crystal, space group, theory, isochoric specific heat at 298 K [J/(g K)]
MgGaF₅, "C222₁, orthorhombic", r²SCAN, 0.745
Cs4U(SCN)8, P4/n, r2SCAN+rVV10, 0.444
Nd3FeGaS7, P63, r²SCAN, 0.352
Ba₂Sn₃O₈, "C2/m, monoclinic", r²SCAN, 0.340
ordered Mg₀.₇₅Zn₀.₂₅S, "P4̄3m, cubic", r²SCAN, 0.659
MgMnV(PO₄)₂F₂, "P1̄, triclinic", r2SCAN+U, 0.715
half-Heusler TbPtSb, -, r²SCAN, 0.153
Cs2KBP2, C2/m, r2SCAN+rVV10, 0.353
BaZrSi2O7, P21/c, r²SCAN, 0.475
huntite-type YGa₃(BO₃)₄, -, r²SCAN, 0.579
SmEr₃S₆, "P2₁/m, monoclinic", r²SCAN, 0.273
BeAs2, P21/c, r²SCAN, 0.389
CrPSe₃S, "C2/m, monoclinic", r2SCAN+rVV10, 0.380
CuTeSeCl, "P2₁/c, monoclinic", r2SCAN+rVV10, 0.313
β-BiI, -, r2SCAN+rVV10, 0.147
HfSiO4, I41/amd, r²SCAN, 0.367
CuC₁₀N₃H₉Cl₂, "C2, monoclinic", r2SCAN+rVV10, 0.827
perovskite NaFeF₃, -, r2SCAN+U, 0.811
CaLa₂Se₄, "I4̄2d, tetragonal", r2SCAN+rVV10, 0.266
SbBrO₂F₆, "P2/c, monoclinic", r2SCAN+rVV10, 0.574
Cs₂NaMnF₆, "C2/m, monoclinic", r2SCAN+U, 0.487
CuGaGeTe₄, "I4̄, tetragonal", r2SCAN+rVV10, 0.234
MnV₂TeO₇, "P1̄, triclinic", r2SCAN+U, 0.517
RbLiHfS₃, "Cmcm, orthorhombic", r²SCAN, 0.363
SrNi₂(AsO₄)₂, "R3̄, rhombohedral", r2SCAN+U, 0.500
La2YScSe6, P21/c, r2SCAN+rVV10, 0.270
cubic CsMnF3, Pm-3m, r2SCAN+U, 0.469
Ba3GaO4F, I4/mcm, r²SCAN, 0.346
CaMgZnF₆, "P3̄1c, trigonal", r²SCAN, 0.781
MoSbOF₉, "P2₁/c, monoclinic", r2SCAN+rVV10, 0.582
BaCaMn₂O₅, "P4/mmm, tetragonal", r2SCAN+U, 0.495
Na5Co2S4Br, I4mm, r²SCAN, 0.634